First-principles data

a single gas-phase pair of neutral He and Mo atoms (in the lowest electronic state located) was studied in scalar-relativistic r²SCAN, where its excitation energy from the lowest to the next electron configuration found at 1.3 Å equals 0.02 eV, its excitation energy from the lowest to the next electron configuration found at 1.4 Å equals 0.11 eV, its excitation energy from the lowest to the next electron configuration found at 1.5 Å equals 0.42 eV and its excitation energy from the lowest to the next electron configuration found at 1.6 Å equals 0.68 eV.
Within r²SCAN+rVV10, a gain peak (mostly the symmetric C-H stretch of CH3 bonded to Si) in the infrared difference spectrum (after less before, reacting groups only, field normal to the surface, 20 cm-1 line width) of the step O-H* + SiMe3(NMe2) → O-SiMe3* + HNMe2 on dried amorphous SiO2, with strained, exposed Si and 1.4 free OH per nm² (1.5 nm² cell) (remark: such values missed their lab check in r2SCAN+rVV10; one small patch, and a learned potential made the glass; the product may have lower forms) is found to have a harmonic vibrational wavenumber ν̃ of 3014 cm-1.
N impurity replacing O at the 180° DW on (010) in the polar o-phase (Pca2_1) of HfO2 (with the tetragonal pattern kept and the polar layers in register, at -1% biaxial strain across the polar axis, charge -1, defect at (0.25, 0.75, 0.25) of the non-polar parent's cell, 3-fold O site, one defect per 53 Å² of wall, wall moving with oxygen staying in its cation tetrahedron) was studied in HSE06 on r²SCAN+rVV10 geometries (remark: not checked against measurements), where its energy barrier for moving the defect-free domain wall over the same wall area equals 0.193 eV.
Within CCSD(T)//ωB97X-D3(BJ), the gas-phase ion-pair formation e⁻ + Hacac → CH3C(OH)CHCO⁺ + CH3⁻ + e⁻ (parent molecule: acetylacetone (enol)) (remark: not checked against measurements) is found to have a thermodynamic energy threshold E_thr at 0 K of 10.00 eV.
Ru(CH3)Cl3 adsorbed on Ru(0001) was studied in RPBE//rev-vdW-DF2 (remark: the same calculation in rev-vdW-DF2 missed its lab check), where its ΔE_form (ref. Ru(s), CH4(g), HCl(g), H2(g)) equals -0.57 eV.
Within r²SCAN+rVV10, P in an interstitial position in 2H-tungsten diselenide (remark: the spin is unsure; a lower state may be missing) is found to have an unpaired electron count at charge +1 of 0.0, an unpaired electron count at charge 0 of 1, an unpaired electron count at charge -1 of 0.0 and a P site-projected magnetic moment inside the PAW augmentation sphere, defect charge 0 of 0.00 μ_B.
InGaZnO4 (R3m) with Zr on 25% of the Ga sites (3.1×10²¹ cm⁻³) (crystal with Ga and Zn in separate layers, periodic array of neutral dopants, at the undoped r2SCAN lattice, no spin-orbit coupling) was studied in LAK on r²SCAN geometries (remark: the same calculation in HSE06 missed its lab check), where its Burstein–Moss shift of the undoped host at the same electron concentration in the rigid-band approximation equals 1.960 eV, its Drude effective mass of the dopant-free host with as many conduction electrons, modelled with rigid bands equals 0.646 mₑ and its unscreened intraband plasma energy ħω_p of the dopant-free host with the Fermi level rigidly shifted to the same electron density equals 2.56 eV.
Within harmonic transition-state theory on r²SCAN+rVV10//rev-vdW-DF2, the reaction Al(CH3)F* → Al(CH3)* + F* on W(110) (remark: the same calculation in rev-vdW-DF2 missed its lab check on barriers) is found to have a log10 kf(200 °C) in s⁻¹ of 8.1, a log10 kf(300 °C) in s⁻¹ of 9.0, a log10 kf(400 °C) in s⁻¹ of 9.6 and a log10 of the backward rate constant in site⁻¹ s⁻¹ at 300 °C and unit coverages of 10.3.
Within r²SCAN+rVV10 on r²SCAN geometries, an extra Na atom in OSG (SiCOH) with a methyl group on every Si (midgap Fermi level) (remark: not checked against measurements; the glass is a bond-switching model) is found to have an equilibrium charge state of 1 e.
Within transition-state theory on rev-vdW-DF2//r²SCAN+rVV10, Mo(CO)6 adsorbed on a full inhibitor layer of bis(dimethylamino)dimethylsilane (bound by SiMe2(NMe2)2 + H* → SiC4H12N* + C2H7N; 1.8 per nm²) on amorphous Al2O3 with 7.2 OH per 100 Å² of surface (cell footprint 1.11 nm²) (remark: not checked against measurements; one patch of a glass that a learned potential made; the slab has a lower form; with estimated vibrations) is found to have a log10 of the rate constant for non-dissociative desorption in s⁻¹ at 150 °C of 12.6.
Within scalar-relativistic PBE0, an isolated pair of neutral Mo and Hf atoms (lowest electronic state found, head-on collision, by centre-of-mass energy) (remark: not checked against measurements; lacks spin-orbit coupling, which matters here) is found to have a distance of closest approach at 1 eV of 1.772 Å, a distance of closest approach at 3 eV of 1.698 Å, a distance of closest approach at 10 eV of 1.552 Å, a distance of closest approach at 30 eV of 1.372 Å and a distance of closest approach at 100 eV of 1.144 Å.
the gas-phase reaction Al(Me-amd)I2 → AlI2 + Me-amd (Me-amd: N,N'-dimethylacetamidinate) was studied in a collision-limit estimate on PBE0-D3(BJ) with Lindemann falloff (remark: not checked against measurements), where its log k upper limit (base 10, k in s⁻¹) at 300 °C and 100 Pa N2 equals -23.8.
the gas-phase reaction Fe(iPr-amd)3 → Fe(iPr-amd)2 + iPr-amd (iPr-amd: N,N'-diisopropylacetamidinato) was studied in ωB97M-V//PBE0-D3(BJ) (remark: not checked against measurements; a ground state's spin is unsure), where its bond dissociation enthalpy (BDE) at 298 K equals 183.3 kJ/mol, its ΔG_rxn at 298 K and 1 bar equals 107 kJ/mol, its ΔG_rxn at 500 K and 1 bar equals 56 kJ/mol and its ΔG_rxn at 700 K and 1 bar equals 6 kJ/mol.
Within r²SCAN+rVV10//PBE0-D3(BJ), the gas-phase reaction Al(C2H5)2(dmap) → Al(CH3N(CH3)CHCH(CH3)O)(C2H5) + C2H6 (dmap: 1-dimethylamino-2-propoxide) (remark: the same calculation in ωB97M-V missed its lab check on main-group barriers) is found to have an Eyring activation enthalpy at 298 K (single step) of 232.3 kJ/mol.
The band of the bend of SiH bonded to two Ge and Si (2 modes per cell) at the reacting site after the step SiH2Cl2(g) → SiHCl2* + H* (at the two atoms of one dimer (bare Si and bare Si)) on clean Si0.5Ge0.5(001)-2×1 (2.5 nm² cell) was studied in PBEsol (remark: the product may have lower forms), where its intensity-weighted ⟨ν̃_harm⟩ equals 574 cm-1.
The etch step *SnF + HCl(g) → *SnF-Cl + H (on 1 F) (HCl splitting its H-Cl bond) on surface-fluorinated rutile SnO2(110) with F coverages of 4.7 nm⁻² (terminal) and 4.7 nm⁻² (bridging) (simulation cell with a 1.29 nm² cross-section parallel to the surface) was studied in HSE06-D3(BJ)//r²SCAN+rVV10 (remark: not checked against measurements; sensitive to the slab's thickness), where its activation energy from the adsorbed state equals 1.29 eV and its relative energy of the transition state, with the separated reactants as zero equals 0.96 eV.